Calculated properties

We ran PET-MAD (a learned potential) on O/Ir(1 ML)/Os(0001) (ε = +2%) and found that its O adsorption energy at 1/4 ML is -2.72 eV, its O adsorption energy from 1/4 to 1/2 ML is -2.13 eV, its O adsorption energy from 1/2 to 1 ML is -0.98 eV and its upright O vibration at 1/4 ML is 445 cm⁻¹.

We ran PET-MAD (a learned potential) on a Σ3(111) grain boundary in Ir with S in hole 1 and found that its segregation energy per defect is -0.599 eV and its excess volume is 1.65 Å.

We ran r2SCAN (our DFT code, relaxing) on the C-doped Cu Σ11(113) grain boundary (interstitial site 1, 2-fold cell) and found that its segregation energy per defect is -0.874 eV, its boundary energy is -0.3 J/m² and its excess volume is 0.310 Å.

We ran r²SCAN on a Σ5(310) grain boundary in Mo and found that its boundary energy is 1.83 J/m², its excess volume is 0.254 Å and its specific resistance is 0.6398 fΩ m².

When the B jump across Si(II)-O-Si(IV) bridge no. 21 (bond angle 150°) in model B of the SiO2/Si(001) interface is calculated with HSE06 (VASP, on a learned potential's structure), the energy change in the hop is 0.355 eV and the migration barrier is 0.575 eV.

We ran BEEF-vdW (Quantum ESPRESSO) on oxygen on a monolayer of Ni on Cu(111) and found that its O adsorption energy at 1/4 ML is -2.52 eV, its O adsorption energy from 1/4 to 1/2 ML is -1.62 eV, its O adsorption energy from 1/2 to 1 ML is -0.0863 eV and its change in work function at 1/4 ML is 0.51 eV.

When In substituting for Si in atomic layer 2 of the interface between amorphous Ti0.50Si0.50 and Si (site 1, coordinated by 1 Ti and 4 Si, sample 3) is calculated with PET-MAD (a learned potential, unrelaxed), the segregation energy from the bulk is -0.568 eV.

When O2 on Ir(111), with oxygen at 3/8 ML, away from the pair is calculated with BEEF-vdW (Quantum ESPRESSO), the O2 dissociation barrier is 0.00 eV, the O2 dissociative adsorption energy is -1.89 eV and the work function before O2 arrives is 6.31 eV.

When the C hop at a rough Si(001)–SiO2 boundary (path Si²⁺-O-Si⁴⁺, across 26, θ(Si-O-Si) = 159°) is calculated with r2SCAN (CP2K, relaxed), the formation energy relative to the atom in crystalline Si is 3.70 eV, the energy change in the hop is 0.417 eV and the migration barrier is 0.417 eV.

We ran PET-MAD (a learned potential, unrelaxed) on Sb for Si in the film (site 1, with 4 Ti and 2 Si as neighbours) at a contact of amorphous Ti0.50Si0.50 on Si, sample 16 and found that its segregation energy from the bulk is -0.433 eV.

When O adsorbed on monolayer Cu on Pt(111) is calculated with PET-MAD (a learned potential), the O adsorption energy at 1/4 ML is -3.14 eV, the O adsorption energy from 1/4 to 1/2 ML is -2.16 eV, the O adsorption energy from 1/2 to 1 ML is -0.898 eV and the upright O vibration at 1/4 ML is 413 cm⁻¹.

We ran PET-MAD (a learned potential) on the B-doped W Σ11(113) GB (interstitial site 1) and found that its segregation energy per defect is -3.59 eV and its excess volume is 0.367 Å.

When oxygen on a monolayer of Co on Cu(111) at +7.5% strain is calculated with the mean of r2SCAN and BEEF-vdW, the O adsorption energy at 1/4 ML is -3.56 eV, the upright O vibration at 1/4 ML is 378 cm⁻¹ and the energy of swapping the top two layers under oxygen is 0.57 eV/atom.

We ran r2SCAN (VASP, on a learned potential's structure) on Se hopping along Si⁴⁺-O-Al(for Si⁴⁺) in amorphous SiO2, model B (across 2: Si-O-Si 117°) and found that its energy change in the hop is -0.865 eV and its migration barrier is 0.15 eV.

When the O adlayer formed by exposing a monolayer of Pt on Ru(0001) to 100 langmuir of O2 at 300 K is calculated with kinetic Monte Carlo on the mean of r2SCAN and BEEF-vdW, the oxygen coverage is 0.00 ML.

When O/Cu(111) (ε = +3%) is calculated with r2SCAN (VASP, four layers), the O adsorption energy at 1/4 ML is -1.85 eV, the O adsorption energy from 1/4 to 1/2 ML is -0.611 eV, the O adsorption energy from 1/2 to 1 ML is 0.813 eV, the change in work function at 1/4 ML is 0.97 eV and the upright O vibration at 1/4 ML is 448 cm⁻¹.

We ran kinetic Monte Carlo on r2SCAN (our DFT code) on oxygen on Ag(111), after 300 L of O2 at 600 K and found that its oxygen coverage is 0.00 ML.

We ran r2SCAN (our DFT code, vacuum ang: 20) on O2 on Ti(0001) with 3/8 ML of preadsorbed O away from the pair and found that its O2 dissociation barrier is 0.00 eV, its O2 dissociative adsorption energy is -11.8 eV and its work function before O2 arrives is 4.34 eV.

We ran PET-MAD (a learned potential) on As hopping along O-Si⁴⁺-O at a thick Si(001)/SiO2 interface, model F (around 4: Si-O-Si 127° and 132°) at +4.0% strain and found that its formation energy relative to the atom in crystalline Si is 3.96 eV and its energy change in the hop is 2.37 eV.

When a (11-23) GB in ruthenium decorated with S in void 2 and missing its loosely packed Ru atom is calculated with LDA (CP2K, on a learned potential's structure), the specific resistance is 0.8828 fΩ m².

When the Si0.5Ge0.5/amorphous Ti0.33(Si,Ge)0.67 interface (sample 4) with Se in place of Si at site 1 of layer 4 (neighboring atoms: 1 Ge and 3 Si) is calculated with HSE06 + SOC, the segregation energy from the bulk is -0.389 eV and the shift of the electron barrier is -0.523 eV.

When N hopping along Ge(for Si⁰)-Si¹⁺-S(for O) at a Si(111)/SiO2 interface, model A (entry 19: Si-Si 2.30 Å, Si-O-Si 135°) at +3.0% strain is calculated with PET-MAD (a learned potential), the formation energy relative to the atom in crystalline Si is -1.46 eV and the migration barrier is 2.24 eV.

We ran PET-MAD (a learned potential) on O2 on clean Ru(0001) under +8% strain and found that its O2 dissociation barrier is 0.00 eV and its O2 dissociative adsorption energy is -7.97 eV.

When gallium diffusion via Si⁰–Si²⁺–O in thick SiO2/Si(001) interface model C (entry 30: d(Si–Si) = 2.33 Å, ∠Si–O–Si = 141°) is calculated with PET-MAD (a learned potential), the energy change in the hop is 1.13 eV and the migration barrier is 1.76 eV.